First-principles data

Compound	Space group	Theory	D(E) averaged from about 0.4 eV below to about 0.4 eV above E_F [states/eV per atom]
Ga3Al3N4Sb2	P3m1	r2SCAN meta-GGA	0.185